DFT results

Formula  Space group  Method  Result
ordered Sc0.25Ga0.5Al0.25N  Ama2, No. 40  MACE-MPA-0 (machine-learned potential)  Hill-averaged shear modulus GH 79.11 GPa; aggregate Young's modulus Y (VRH) 203.5 GPa; highest Γ-point phonon frequency of the simulation cell 660.4 cm^-1; Poisson's ratio (Voigt–Reuss–Hill average) 0.286; polycrystalline longitudinal elastic wave velocity vl 7.557 km/s; shear sound speed (polycrystalline) 4.137 km/s
ordered Zn0.5Cd0.5O  Cm, No. 8  CHGNet 0.3.0 (machine-learned potential)  Hill-averaged shear modulus GH 24.84 GPa; aggregate Young's modulus Y (VRH) 68.96 GPa; energy of mixing ΔE_mix (reference states: ZnO and CdO, both in space group P63mc) 6.824 meV per atom; Poisson's ratio (Voigt–Reuss–Hill average) 0.388; polycrystalline longitudinal elastic wave velocity vl 4.761 km/s; shear sound speed (polycrystalline) 2.035 km/s
ordered HfCuSn0.5Si0.5As0.25P0.75  Fmm2, No. 42  SevenNet-0 (machine-learned potential)  Hill-averaged shear modulus GH 41.60 GPa; aggregate Young's modulus Y (VRH) 113.5 GPa; highest Γ-point phonon frequency of the simulation cell 306.0 cm^-1; energy of mixing ΔE_mix (reference states: Hf2Cu2SnSiAs2 and Hf2Cu2SnSiP2, both in space group P-4m2) -2.723 meV per atom; Poisson's ratio (Voigt–Reuss–Hill average) 0.364; polycrystalline longitudinal elastic wave velocity vl 4.647 km/s
In6Al2Sb3P3As2  Cm  PET-OMAD-S+D3(BJ) (machine-learned potential)  Hill-averaged shear modulus GH 23.27 GPa; aggregate Young's modulus Y (VRH) 61.56 GPa; highest Γ-point phonon frequency of the simulation cell 368.9 cm^-1; energy of mixing ΔE_mix (reference states: In3AlP3As and In3AlSb3As, both in space group Amm2) 33.32 meV per atom; Poisson's ratio (Voigt–Reuss–Hill average) 0.323; Vickers hardness predicted by an empirical model 3.514 GPa
GaAl4N5  I-4  PET-OMat-S+D3(BJ) (machine-learned potential)  Hill-averaged shear modulus GH 121.9 GPa; aggregate Young's modulus Y (VRH) 302.6 GPa; single-crystal elastic constant C11 327.1 GPa; single-crystal elastic constant C12 110.2 GPa; single-crystal elastic constant C13 147.1 GPa; single-crystal elastic constant C33 291.5 GPa
Zr2TiPt4Si4  Immm, No. 71  PET-OMat-S (machine-learned potential)  Hill-averaged shear modulus GH 76.96 GPa; aggregate Young's modulus Y (VRH) 201.9 GPa; highest Γ-point phonon frequency of the simulation cell 460.4 cm^-1; energy of mixing ΔE_mix (reference states: Zr3Pt4Si4 and Ti3Pt4Si4, both in space group Immm) 46.22 meV per atom; Poisson's ratio (Voigt–Reuss–Hill average) 0.312; polycrystalline longitudinal elastic wave velocity vl 5.193 km/s
ordered GaTe0.5S0.5  Cm, No. 8  r2SCAN+D3(BJ)  Hill-averaged shear modulus GH 16.93 GPa; aggregate Young's modulus Y (VRH) 42.55 GPa; Poisson's ratio (Voigt–Reuss–Hill average) 0.257
Co2ZnSi  P4/mmm  SevenNet-l3i5 (machine-learned potential)  Hill-averaged shear modulus GH 69.58 GPa; aggregate Young's modulus Y (VRH) 186.0 GPa; single-crystal elastic constant C11 318.1 GPa; single-crystal elastic constant C12 170.2 GPa; single-crystal elastic constant C13 147.7 GPa; single-crystal elastic constant C33 202.2 GPa